First-principles data

With RPA@r2SCAN, we obtain for BiSb3Se6 (Pm) a ΔH_mix relative to Bi2Se3 (R-3m) and Sb2Se3 (R-3m) of -0.455 meV per atom. With DFT-LDA, we obtain for Bi3SbSe6 (Pm) (remark: doubtful: it includes the strain energy of another functional's geometry) a ΔH_mix relative to Bi2Se3 (R-3m) and Sb2Se3 (R-3m) of 2.054 meV per atom.